Computed values

At the r²SCAN level, silicon(110) contacted by dihafnium silicide, with segregated Ge shows an interface energy of 1.02 J/m².
At the r²SCAN+rVV10 level, a hexagonal ZrNi₃(101̄0)/CsCl-type VTc(110) stack shows a work of separation of 4.89 J/m², a shortest distance across of 2.24 Å and a contact potential of 0.17 eV.